Calculated properties

At the DFT-r2SCAN level, Al3Ta (I4/mmm, no. 139) (D022 structure, in tension along [100], other stresses relaxed) shows an interatomic distance of the most elongated Ta-Al neighbor pair at 12.5% strain in tension of 3.033 Å.
According to DFT-PBEsol, ScAl3 (Pm-3m, no. 221) (L12 structure, in tension along [211], other stresses relaxed) has a true stress at 15% tensile strain of 12.9 GPa.
At the HSE06 on r2SCAN geometries level, an O atom (neighbours Ga at 1.82 Å (which has 5 O), Ga at 1.92 Å (5 O), Ga at 1.98 Å (5 O); 2.2 Å from the defect) at an O vacancy (charge 0; the missing O was bonded to 3 Ga; nearest metals Ga at 1.4 Å, Ga at 1.5 Å, Ga at 2.8 Å, Ga at 3.2 Å and Ga at 3.3 Å) in amorphous-phase Ga2O3 (remark: such values missed their lab check; a learned potential made the glass; the sign means little, as η is near 1) shows a ¹⁷O quadrupole coupling constant (C_Q) of 2.67 MHz and a η_Q of 0.94.
According to optB88-vdW on rev-vdW-DF2 geometries, an ordered monolayer of the phosphonic acid C4H11O3P (R-PO(OH)2 → RPO3* + H2, R = butyl) on (111) face of bare aluminum (4.15 molecules per nm², 2 per cell) (remark: this kind of calculation missed its lab check; such changes were mostly too negative; noisy by about 0.05 eV; a thicker slab binds a little more weakly) has a work function difference (coated minus uncoated) of -1.08 eV.
According to PBEsol on r2SCAN geometries, molybdenum on the zirconium site in ZrC (Fm-3m, no. 225) (remark: not checked against measurements) has a solution energy of Mo relative to bulk Mo and bulk Zr of 1.85 eV.
According to r2SCAN+rVV10, the band of the Hf-N stretch of N bonded to two C and Hf (mixed with the rock of CH3 bonded to N; symmetric N-C stretch of CH3 bonded to N; the higher in wavenumber of 2 such; one mode per cell) at the reacting site after the step HfCp(NMe2)3 → Hf(C5H5)(NMe2)2* + NMe2* on bare Si(100), with buckled dimers (p(2×2)) (1.2 nm² cell) (remark: not checked against measurements; the product may have lower forms) has an infrared band strength per cell for out-of-plane polarisation of 2.6 km/mol.
At the ωB97X-D3(BJ) level, the gas-phase protolysis Ru(acac)3 + HCl → Ru(acac)2Cl + Hacac (Hacac: acetylacetone (enol), acac: acetylacetonate) shows a first reactant's reacting Ru–O bond length of 2.00 Å, a BO_Mayer(Ru–O) of the reacting bond in reactant 1 of 1.09, a q(Ru) (Hirshfeld, reactant 1) of 0.57 e, a r(H-Cl) for the reacting bond of reactant 2 of 1.28 Å and a Mayer bond order of the second reactant's reacting hydrogen–chlorine bond of 0.99.
According to transition-state theory on HSE06-D3(BJ)//r2SCAN+rVV10 with a ωB97M-V cluster correction, the etch step (*O)SiF2(CH3) + H2O(g) → *OH + SiF2(CH3)(OH)(g) (H2O breaking the last Si-O back bond) on α-cristobalite SiO2(101) with 4.9 single silanols per nm² (1.63 nm² cell) (remark: r2SCAN+rVV10 missed its lab check on barriers) has a base-10 logarithm of the reaction rate in s⁻¹ per unoccupied site, starting from the gaseous reactant at 1 Torr and 25 °C of -15.2, a base-10 logarithm of the reaction rate in s⁻¹ per unoccupied site, starting from the gaseous reactant at 1 Torr and 250 °C of -8.1, a base-10 logarithm of the reaction rate in s⁻¹ per unoccupied site, starting from the gaseous reactant at 1 Torr and 600 °C of -4.2, a log10 of the rate constant in s⁻¹ for reaction from the adsorbed state at 25 °C of -14.8, a log10 of the rate constant in s⁻¹ for reaction from the adsorbed state at 250 °C of -3.5 and a log10 of the rate constant in s⁻¹ for reaction from the adsorbed state at 600 °C of 2.5.
At the r2SCAN+rVV10 level, a surface Ti atom (bonded to 5 O and Cl; 2.7 Å below the adsorbate-free surface's top heavy atom) beside reacted F2 (split into 2 × F (on Ti)) on chlorinated rutile TiO2(110), with 2.6 terminal Cl and 2.6 bridging Cl per nm² (coverage 0.87 per nm²) (remark: other products may be lower) shows a shortest Ti-O bond distance of 1.80 Å, a maximum Ti–O bond length of 1.96 Å and an interatomic distance between bonded Ti and Cl atoms of 2.76 Å.
According to r2SCAN-D4/SMD//B3LYP-D4, the aqueous reaction CH3C(O)OOH + Si(OH)2(CH3)(OSiH3) → CH3COOH + Si(OH)2(OCH3)(OSiH3) (undissociated molecules at 1 mol/L in pure water, no explicit solvent) (remark: checked against only a few measurements) has a reaction Gibbs energy Δ_rG at 25 °C of -317.3 kJ/mol.
At the G0W0@ωB97X-D3(BJ)//ωB97X-D3(BJ) level, gaseous ZnF(acac) (name: (acetylacetonato)fluorozinc) (remark: not checked against measurements) shows a binding energy of the occupied level numbered 14 from the HOMO, degenerate sets counted once of 16.2 eV, a binding energy of the occupied level numbered 15 from the HOMO, degenerate sets counted once of 16.7 eV, a binding energy of the occupied level numbered 16 from the HOMO, degenerate sets counted once of 17.0 eV, a binding energy of the occupied level numbered 17 from the HOMO, degenerate sets counted once of 17.4 eV, a binding energy of the occupied level numbered 18 from the HOMO, degenerate sets counted once of 17.5 eV and a binding energy of the occupied level numbered 19 from the HOMO, degenerate sets counted once of 18.2 eV.
At the DFT-r2SCAN level, an In atom (with a share of the trapped electrons; neighbours O at 2.14, 2.18, 2.21 and 2.33 Å; nearest metal In at 2.94 Å; 1.91 Å from the defect) at an O vacancy (charge 0; the missing O was bonded to 2 In and 1 Zn; nearest metals In at 1.5 Å, In at 1.9 Å, Zn at 2.1 Å, Zn at 3.6 Å and In at 3.6 Å) in amorphous In-Zn oxide (In:Zn = 2:1) (remark: such values missed their lab check, which had only other elements; a learned potential made the glass; includes a lasting rearrangement of the glass) shows a ¹¹⁵In quadrupolar coupling constant C_Q of -264 MHz and a η_Q of 0.20.
At the ωB97M-V//ωB97X-D3(BJ) level, the gas-phase abstraction Mo(PhEt)2 + OH → Mo(cyclo[C(CH2CH2)CHCHCHCHCH])(PhEt) + H2O (PhEt: ethylbenzene) (remark: this method missed its lab check on transition metals' reaction enthalpies) shows an enthalpy change of the reaction at 298 K of -66.1 kJ/mol, a Gibbs free energy of the products relative to the reactants at 100 °C and 1 bar of -73.8 kJ/mol, a Gibbs free energy of the products relative to the reactants at 200 °C and 1 bar of -76.3 kJ/mol, a Gibbs free energy of the products relative to the reactants at 300 °C and 1 bar of -79.0 kJ/mol and a Gibbs free energy of the products relative to the reactants at 400 °C and 1 bar of -81.8 kJ/mol.
At the r2SCAN+rVV10 level, carbon on the arsenic site in Al2SbAs (P-4m2, no. 115) (an ordered alloy) shows a Q_Bader(C), q = -1 of -2.91 e.
At the r2SCAN+rVV10//rev-vdW-DF2 level, the reaction cyclo[C(CH)CCCHCH(O)]* + O* → cyclo[C(CH)CCCCH(O)]* + OH* on Ir(100) (remark: not checked against measurements) shows a surface reaction energy ΔE, each adsorbate in its own cell of 0.27 eV.
According to DFT-r2SCAN, an oxygen–tin defect pair (O_C–Sn_C) in diamond (C) (charge -2, C1 but nearly Cs symmetry, atom: the defect's O, with 1 C and 1 Sn as neighbours) has a highest local vibrational mode (LVM) frequency with only this atom allowed to move of 1320 cm^-1, a single-atom vibrational frequency along the axis of intermediate stiffness with all other atoms frozen of 764 cm^-1 and a lowest principal Einstein frequency of the atom with the rest of the lattice held fixed of 317 cm^-1.
According to DFT-r2SCAN, an O atom (bonded to 4 Zn; 2.85 Å from the defect) at an O vacancy holding one H (charge +1; as H on metal; the missing O was bonded to 5 Zn; nearest metals Zn at 2.1 Å, Zn at 2.1 Å, Zn at 2.4 Å, Zn at 2.4 Å and Zn at 2.8 Å) in amorphous Ga-Zn mixed oxide with a molar Ga-to-Zn ratio of 1:5 (remark: not checked against measurements; a learned potential made the glass; without the cell's charged background, about 0.2 eV higher per unit of positive charge; with the core hole its sign may differ) has an initial-state contribution to the O 1s binding energy shift from the average over O atoms in the defect-free film of 0.53 eV and a ΔE_B(O 1s, initial state) with respect to the same site in the defect-free cell of 0.36 eV.
At the r2SCAN+rVV10 level, the reaction SiH2(g) + Cl* → SiH2Cl* (insertion in a surface bond) at a surface Sn atom next to Ge on Cl-terminated Ge(001)-(2×1) (2.56 nm² cell) shows a change in activation energy on including ZPE, with the adsorbed state as the initial state of 0.00 eV.
At the ωB97M-V/SMD//B3LYP-D4 level, the first transition state in the aqueous cleavage of the Si-O bond of Si(OH)-O at a corner of the cube Si8O12, whose other corners bear H (a cluster model of SiO2) by F⁻ (3 further explicit waters, etchant at 1 mol/L, associative path; at this point: Si-F forms) shows a Wiberg index for the partially formed Si-F bond of 0.21.
At the DFT-r2SCAN level, cation-codoped polar orthorhombic Hf0.5Zr0.5O2 containing Mg (3.12% of cation sites) and Ta (6.25% of cation sites) (stress-free, one quasi-random Zr15Hf14Ta2MgO64 cell) (remark: not checked against measurements) shows a B_H of 205 GPa and a G_H of 109 GPa.
At the r2SCAN+rVV10 level, the reaction Cl* + H* → HCl(g) (recombinative desorption) at two bonded surface atoms (Al-Cl and N-H) on otherwise clean AlN(11-20) (1.07 nm² cell) shows a shift in the cell's dipole toward the vacuum after the step and purge of any gaseous product, referenced to the pre-step surface of 0.30 e Å.
According to optB88-vdW//rev-vdW-DF2, CHCHCHCHC* on Pt(111) (remark: the same calculation in rev-vdW-DF2 missed its lab check) has a reaction energy of formation from gaseous CH4 and gaseous H2 of 4.85 eV.
According to B2GP-PLYP-D3(BJ)//ωB97X-D3(BJ), gaseous NbF5(SMe2) (name: (dimethyl sulfide)pentafluoroniobium) (remark: not checked against measurements) has a first vertical ionization energy of 10.40 eV, an adiabatic IE to a weakly bound cationic complex of fragments of 9.15 eV, a vertical electron affinity of 0.70 eV, an EA (adiabatic) of 1.48 eV and a vertical detachment energy (VDE) of the anion of 2.05 eV.
At the RPBE//rev-vdW-DF2 level, the reaction Cu(dmap)2* → Cu(dmap)* + dmap* on Al-terminated θ-CuAl2(001) precovered with 16.4 H per nm² (1.83 nm² cell, dmap: 1-dimethylamino-2-propoxide) (remark: the surface itself rearranges; the layer rearranges into a higher form than its reference, and a lower one may exist; may include a further rebuilding of the surface; the clean surface's value is doubtful; it binds differently on the clean surface; the top lies below the separated reactants or products) shows a change in transition-state energy from the clean surface, with both energies relative to the gas of 1.74 eV.
According to r2SCAN+rVV10//rev-vdW-DF2, the reaction Si2H6* → 2 SiH3* on Co/Si-terminated CoSi(100) precovered with 3.2 Me-amd per nm² (1.56 nm² cell, Me-amd: N,N'-dimethylacetamidinate) (remark: the same calculation in rev-vdW-DF2 missed its lab check on clean surfaces' barriers; the layer has a lower arrangement that the search missed; the saddle has no imaginary mode on a rigid slab; the slab's lower magnetic state isn't used) has an E_a,rev (from separately adsorbed products) of 1.03 eV and an apparent activation barrier, referenced to the gas-phase reactant of -0.98 eV.
According to DFT-HSE06, Mg on Hf's site next to Ta on Hf's site in HfO2 (Pca21) (charge 0, spin 1/2, about C1 symmetry, nucleus: Hf with 7 O at 2.02 to 2.26 Å, 2.24 Å from the atom with the most spin) (remark: this charge is never the stable one; the electron may be partly the host's own; the isotropic part lacks core polarization) has a principal component of A(¹⁷⁷Hf) with the smallest absolute value of -15.1 MHz, a hafnium-177 hyperfine interaction tensor eigenvalue with the middle absolute value of -15.9 MHz and a ¹⁷⁷Hf A-tensor eigenvalue of largest magnitude of -16.3 MHz.
At the HSE06 on r2SCAN geometries level, a Zn atom (bonded to 4 O; 3.82 Å from the defect) at an O vacancy (charge 0; the missing O was bonded to 4 In; nearest metals In at 1.4 Å, In at 2.0 Å, In at 2.4 Å, In at 2.5 Å and Zn at 3.3 Å) in amorphous In-Zn mixed oxide with a molar In-to-Zn ratio of 1:1 (remark: such values missed their lab check; a learned potential made the glass) shows a ⁶⁷Zn quadrupole coupling constant (C_Q) of -18.3 MHz.
At the binary-encounter-Bethe (BEB) theory on G0W0 levels//ωB97X-D3(BJ) level, gaseous SbH2(SiH3) (name: dihydrido(silyl)antimony) (remark: not checked against measurements) shows an electron-impact total ionization cross section (TICS) at 10 eV of 0.169 Å², an electron-impact total ionization cross section (TICS) at 12 eV of 0.875 Å², an electron-impact total ionization cross section (TICS) at 15 eV of 2.80 Å², an electron-impact total ionization cross section (TICS) at 20 eV of 5.68 Å², an electron-impact total ionization cross section (TICS) at 30 eV of 9.09 Å² and an electron-impact total ionization cross section (TICS) at 50 eV of 10.8 Å².
According to DFT-r2SCAN, an extra Ti atom in hydrogenated amorphous silicon carbonitride (SiCN:H) with 21% H (charge 0, mean over cells' lowest sites) (remark: not checked against measurements; the glass is a bond-switching model; the guest binds to a flaw of the glass in some cells) has an E_sol vs. bulk Ti of -2.52 eV and a formation energy with μ_Ti set to the energy of an isolated Ti atom of -7.16 eV.
At the rev-vdW-DF2 level, the band of the antisymmetric Zr-O stretch of OH bonded to In and Zr (mixed with the bend of OH bonded to In and Zr; one mode per cell) at the reacting site after the step O-ZrCl3* + H2O → O-ZrCl2(OH)* + HCl (earlier: ZrCl4 binds at O-H and loses Cl as HCl) on amorphous InGaZnO4 with 6.9 OH per nm² (1.2 nm² cell) (remark: not checked against measurements; one small patch, and a learned potential made the glass; other bonds also changed, which the equation doesn't show; the product may have lower forms) shows an infrared band strength per cell for out-of-plane polarisation of 0.6 km/mol.
According to r2SCAN + one-dimensional multiphonon theory with HSE06 coupling, titanium on the boron site in zinc blende BAs (net spin 1 μB at charge 0 and 2 μB at charge -1) (remark: other routes probably dominate; such values missed their lab check badly, and real capture can be far faster) has a σ_n (direct multiphonon, 300 K, q = 0) of 1.3e-21 cm².
According to r2SCAN + defect scattering theory, off-center H_Si in VSi2 (P6_222, no. 180) (remark: not checked against measurements; only the initial slope, as a whole at.% may add far less; another form may be the real one) has a Δρ_0,c per at.% in the dilute limit of 24.8 μΩ cm per at.%.